formula & symmetry & functional & result \\
\hline
Cs2AgZn(SCN)5 & Pmn21 & r2SCAN & C 2p electron count per atom (filled states) 2.1; centre of gravity of the occupied C 2p states with respect to the top of the valence band -4.70 eV; N 2p electron count per atom (filled states) 3.9; centre of gravity of the occupied N 2p states with respect to the top of the valence band -4.26 eV; S 3p electron count per atom (filled states) 4.3; centre of gravity of the occupied S 3p states with respect to the top of the valence band -2.69 eV \\
NaMn(SeO4)2 & C2/m, monoclinic & r2SCAN & Mn 3d electron count per atom (filled states) 4.9; centre of gravity of the occupied Mn 3d states with respect to the top of the valence band -3.08 eV; Se 4p electron count per atom (filled states) 1.4; centre of gravity of the occupied Se 4p states with respect to the top of the valence band -6.58 eV; O 2p electron count per atom (filled states) 4.9; centre of gravity of the occupied O 2p states with respect to the top of the valence band -3.54 eV \\
TiVMoPt & F-43m, cubic & r2SCAN & Ti 3d electron count per atom (filled states) 2.8; barycentre of the filled part of the Ti 3d band referenced to the Fermi energy -2.53 eV; V 3d electron count per atom (filled states) 3.8; barycentre of the filled part of the V 3d band referenced to the Fermi energy -2.13 eV; Mo 4d electron count per atom (filled states) 5.6; barycentre of the filled part of the Mo 4d band referenced to the Fermi energy -2.23 eV \\
CaZr2Pd9 & P4/mmm, tetragonal & r2SCAN & Zr 4d electron count per atom (filled states) 2.8; barycentre of the filled part of the Zr 4d band referenced to the Fermi energy -3.13 eV; Pd 4d electron count per atom (filled states) 9.4; barycentre of the filled part of the Pd 4d band referenced to the Fermi energy -2.84 eV \\
K4Mo5O15(SeO3)2·2H2O & C2, monoclinic & r2SCAN & K 3p electron count per atom (filled states) 6.0; centre of gravity of the occupied K 3p states with respect to the top of the valence band -11.20 eV; Mo 4d electron count per atom (filled states) 3.4; centre of gravity of the occupied Mo 4d states with respect to the top of the valence band -4.01 eV; H 1s electron count per atom (filled states) 0.3; centre of gravity of the occupied H 1s states with respect to the top of the valence band -6.50 eV \\
Pd6Au2Ga & P42/mnm & r2SCAN & Ga 4p electron count per atom (filled states) 2.0; barycentre of the filled part of the Ga 4p band referenced to the Fermi energy -4.04 eV \\
La3RhO7 & Cmcm & r2SCAN & La 5d electron count per atom (filled states) 1.1; centre of gravity of the occupied La 5d states with respect to the top of the valence band -2.78 eV; La 4f electron count per atom (filled states) 0.2; centre of gravity of the occupied La 4f states with respect to the top of the valence band -1.80 eV; Rh 4d electron count per atom (filled states) 6.7; centre of gravity of the occupied Rh 4d states with respect to the top of the valence band -4.09 eV \\
C17H10BrNO3 & P-1, triclinic & r²SCAN+rVV10 & N 2p electron count per atom (filled states) 3.5; centre of gravity of the occupied N 2p states with respect to the top of the valence band -3.46 eV; Br 4p electron count per atom (filled states) 5.0; centre of gravity of the occupied Br 4p states with respect to the top of the valence band -2.66 eV \\
LaFeRuP2 & I-4m2, tetragonal & r2SCAN & Ru 4d electron count per atom (filled states) 7.5; barycentre of the filled part of the Ru 4d band referenced to the Fermi energy -3.39 eV; P 3p electron count per atom (filled states) 3.5; barycentre of the filled part of the P 3p band referenced to the Fermi energy -4.60 eV \\
YPdAl2 & Cmcm, orthorhombic & r2SCAN & Y 4d electron count per atom (filled states) 2.1; barycentre of the filled part of the Y 4d band referenced to the Fermi energy -2.22 eV; Pd 4d electron count per atom (filled states) 9.3; barycentre of the filled part of the Pd 4d band referenced to the Fermi energy -3.93 eV; Al 3p electron count per atom (filled states) 2.2; barycentre of the filled part of the Al 3p band referenced to the Fermi energy -2.72 eV \\
AgInGa & Pmmm, orthorhombic & r2SCAN & Ga 4s electron count per atom (filled states) 1.3; barycentre of the filled part of the Ga 4s band referenced to the Fermi energy -6.08 eV; Ga 4p electron count per atom (filled states) 2.1; barycentre of the filled part of the Ga 4p band referenced to the Fermi energy -3.41 eV \\
adamite-type cobalt hydroxyphosphate & - & r²SCAN+U & Co 3d electron count per atom (filled states) 7.2; centre of gravity of the occupied Co 3d states with respect to the top of the valence band -2.60 eV; H 1s electron count per atom (filled states) 0.3; centre of gravity of the occupied H 1s states with respect to the top of the valence band -6.62 eV; P 3p electron count per atom (filled states) 1.0; centre of gravity of the occupied P 3p states with respect to the top of the valence band -6.29 eV \\
Tl3MnPa2S6 & C2/m, monoclinic & r²SCAN+rVV10 & Tl 6s electron count per atom (filled states) 1.8; centre of gravity of the occupied Tl 6s states with respect to the top of the valence band -5.84 eV; Tl 6p electron count per atom (filled states) 1.0; Mn 3d electron count per atom (filled states) 5.3; centre of gravity of the occupied Mn 3d states with respect to the top of the valence band -3.98 eV; Pa 6d electron count per atom (filled states) 2.5 \\
La2Ce3YN6 & C2/m, monoclinic & r2SCAN & Ce 4f electron count per atom (filled states) 1.0; barycentre of the filled part of the Ce 4f band referenced to the Fermi energy -1.07 eV; Y 4d electron count per atom (filled states) 1.4; barycentre of the filled part of the Y 4d band referenced to the Fermi energy -2.65 eV; N 2p electron count per atom (filled states) 4.0; barycentre of the filled part of the N 2p band referenced to the Fermi energy -2.71 eV \\
La2NiPt3As4 & P-4m2, tetragonal & r2SCAN & Pt 5d electron count per atom (filled states) 8.8; barycentre of the filled part of the Pt 5d band referenced to the Fermi energy -4.10 eV; As 4s electron count per atom (filled states) 1.6; barycentre of the filled part of the As 4s band referenced to the Fermi energy -11.80 eV; As 4p electron count per atom (filled states) 3.5; barycentre of the filled part of the As 4p band referenced to the Fermi energy -4.41 eV \\
half-Heusler TiPdSn & - & r2SCAN & Ti 3d electron count per atom (filled states) 2.8; centre of gravity of the occupied Ti 3d states with respect to the top of the valence band -1.57 eV; Pd 4d electron count per atom (filled states) 9.2; centre of gravity of the occupied Pd 4d states with respect to the top of the valence band -4.01 eV; Sn 5s electron count per atom (filled states) 1.4; centre of gravity of the occupied Sn 5s states with respect to the top of the valence band -7.58 eV \\